{"compound": "SrCaMnSe3", "space_group": "Cmcm", "system": "I substituting for Se (6-fold site), 1 in 18", "method": "r2SCAN+rVV10", "remark": "not the ground state", "total spin moment per cell [Bohr magnetons]": 29, "max. atomic spin moment ms [Bohr magnetons]": 4.328}
{"compound": "wurtzite InP", "space_group": "P63mc", "system": "Mn substituting for In, 1 in 18", "method": "r2SCAN+rVV10", "total spin moment per cell [Bohr magnetons]": 4, "max. atomic spin moment ms [Bohr magnetons]": 3.970}
{"compound": "BPSe4", "space_group": "I-4", "system": "neutral vacant phosphorus site (VP), calculated in a cell of 30 atoms", "method": "r2SCAN meta-GGA", "total spin moment per cell [Bohr magnetons]": 0.998, "max. atomic spin moment ms [Bohr magnetons]": 0.112}
{"compound": "ZnO2", "space_group": "Pa-3", "system": "iron at the zinc position (FeZn), doped with 25% iron", "method": "AK13", "total spin moment per cell [Bohr magnetons]": 0.002, "max. atomic spin moment ms [Bohr magnetons]": 0.000}
{"compound": "Na2LiTaS4", "space_group": "P-42m", "system": "molybdenum at the tantalum position (MoTa), site fraction 1/4", "method": "DFT (PBEsol)", "total spin moment per cell [Bohr magnetons]": 1.001, "max. atomic spin moment ms [Bohr magnetons]": 0.670}
{"compound": "K3PtH5", "space_group": "P4/mbm", "system": "gold at the platinum position (AuPt), site fraction 1/4", "method": "r2SCAN meta-GGA", "total spin moment per cell [Bohr magnetons]": 1, "max. atomic spin moment ms [Bohr magnetons]": 0.084}
{"compound": "wadsleyite (Mg2SiO4)", "system": "molybdenum at the magnesium position (MoMg) (site 2 of 3), site fraction 1/16", "method": "AK13", "total spin moment per cell [Bohr magnetons]": 1.997}
{"compound": "KBiO2", "space_group": "C2/c", "system": "lead at the bismuth position (PbBi), site fraction 1/8", "method": "v2-sregTM", "total spin moment per cell [Bohr magnetons]": 1.018, "max. atomic spin moment ms [Bohr magnetons]": 0.160}
{"compound": "CoPt3", "space_group": "Pm-3m", "system": "titanium at the platinum position (TiPt), site fraction 1/24", "method": "HSE06 hybrid DFT", "remark": "doubtful", "total spin moment per cell [Bohr magnetons]": 23.38}
{"compound": "MgNiO3", "space_group": "R-3", "system": "neutral magnesium antisite on the nickel site (MgNi), calculated in a cell of 40 atoms", "method": "DFT-LDA", "total spin moment per cell [Bohr magnetons]": 2, "max. atomic spin moment ms [Bohr magnetons]": 0.244}
{"compound": "ZnTe", "space_group": "P6_422", "system": "chromium at the zinc position (CrZn), site fraction 1/12", "method": "r2SCAN+rVV10", "total spin moment per cell [Bohr magnetons]": 4, "max. atomic spin moment ms [Bohr magnetons]": 3.838}
{"compound": "CaTiO3", "space_group": "Imma", "system": "neutral vacant oxygen site (VO) (3-fold site), calculated in a cell of 40 atoms", "method": "SCAN+rVV10", "remark": "doubtful: the moment doesn't fit the electron count, so bands are partly filled on this k-mesh", "total spin moment per cell [Bohr magnetons]": 1.556, "max. atomic spin moment ms [Bohr magnetons]": 0.154}
{"compound": "OsTlO3", "space_group": "R-3", "system": "neutral thallium antisite on the osmium site (TlOs), calculated in a cell of 40 atoms", "method": "DFT-LDA", "remark": "doubtful", "total spin moment per cell [Bohr magnetons]": 0.009, "max. atomic spin moment ms [Bohr magnetons]": 0.002}
{"compound": "trirutile MgBi2O6", "system": "chromium at the bismuth position (CrBi), site fraction 1/8", "method": "r2SCAN+rVV10", "total spin moment per cell [Bohr magnetons]": 1, "max. atomic spin moment ms [Bohr magnetons]": 0.903}
{"compound": "MgTiTa2O8", "space_group": "C2", "system": "bismuth at the titanium position (BiTi), site fraction 1/4", "method": "DFT (PBEsol)", "total spin moment per cell [Bohr magnetons]": 1, "max. atomic spin moment ms [Bohr magnetons]": 0.150}
{"compound": "stannite-type Cu2CdSnTe4", "system": "manganese at the cadmium position (MnCd), site fraction 1/4", "method": "DFT (PBEsol)", "remark": "doubtful: the moment doesn't fit the electron count, so bands are partly filled on this k-mesh", "total spin moment per cell [Bohr magnetons]": 4.777, "max. atomic spin moment ms [Bohr magnetons]": 4.143}